First-principles data

When a regular Hf atom (as a self-trapping site) near the interface of HfO2/SiO2 on Si(001) (model 2) (0.5 Å into the amorphous SiO2 from interface 2, the first interface of SiO2 with HfO2, at a site bonded to 5 O, Fermi level at the VBM of Si) is calculated with DFT (r2SCAN) (remark: one site in one model; not checked against measurements), the formation energy from the neutral site as built (charge 0) is 0.00 eV.

When a regular O atom (as a self-trapping site) near the interface of SiO2 on the polar faces of 4H-SiC (1.0 Å into the amorphous SiO2 from interface 1, the Si face, (0001), of 4H-SiC against SiO2, at a site bonded to 2 Si, Fermi level at the VBM of 4H-SiC) is calculated with hybrid DFT (HSE06) (remark: one site in one model; not checked against measurements), the formation energy from the neutral site as built (charge 0) is 0.00 eV.

When a regular Si atom (as a self-trapping site) near the interface of SiO2 on Si(001) (model 4) (2.9 Å into the amorphous SiO2 from interface 1, at a site bonded to 4 O, Fermi level at the VBM of Si) is calculated with DFT (r2SCAN) (remark: one site in one model; not checked against measurements), the formation energy from the neutral site as built (charge 0) is 0.00 eV.

When an intact Ge-Si bond near the SiO₂/Ge interface on the (001) face (0.2 Å into the amorphous SiO2 from interface 2, at a site bonded to 2 Ge + 1 O + 1 Si, Fermi level at the VBM of Ge) is calculated with hybrid DFT (HSE06) (remark: one site in one model; a lower state of another sort isn't counted; not checked against measurements), the formation energy from the neutral site as built (charge 0) is 0.00 eV.